Compound, Space group, Functional, Remark, E_form [eV atom⁻¹], measured
rhombohedral Ta3NbTi2N6, No. 146, r2SCAN+SOC, -, -1.3, -
tetragonal Ta2AsPO10, No. 115, DFT (PBEsol), -, -2.3, -
Ag2HgGeSe3Te, Cm, DFT (r2SCAN), -, -0.2, -
tetragonal Al2Pt3Sc, No. 123, rSCAN, doubtful: it includes the strain energy of another functional's geometry, -1.1, -
monoclinic Ba4CaSe3S2, No. 8, r2SCAN-L, doubtful: it includes the strain energy of another functional's geometry, -2.3, -
hexagonal GaMo3C2, No. 194, r2SCAN+SOC, -, -0.1, -
rhombohedral InGeSb2, No. 166, DFT-LDA, doubtful: it includes the strain energy of another functional's geometry, 0.1, -
hexagonal CsIF2, No. 194, DFT-LDA, -, -2.2, -
TaNb2VN4, Pmm2, DFT (r2SCAN), -, -1.3, -
tetragonal Al2RuTi, No. 123, RPA@r2SCAN, -, -0.5, -
tetragonal Hg4BeTe5, No. 82, hybrid DFT (HSE06), -, -0.3, -
tetragonal Zn2Sc3Sr, No. 123, WC, doubtful: it includes the strain energy of another functional's geometry, -0.1, -
orthorhombic InKS, No. 63, DFT (PBEsol), -, -0.8, -
orthorhombic Hf4CN, No. 65, rev-vdW-DF2, doubtful: it includes the strain energy of another functional's geometry, -1.0, -
TiSnPtSe6, P3m1, mBEEF, doubtful: it includes the strain energy of another functional's geometry, -0.6, -
orthorhombic magnesium molybdate (MgMoO4), No. 63, DFT (r2SCAN), -, -2.5, "MgMoO4 (C2/m): formation enthalpy -341.2 kcal/mol, or -2.466 eV/atom (298 K, EMF)"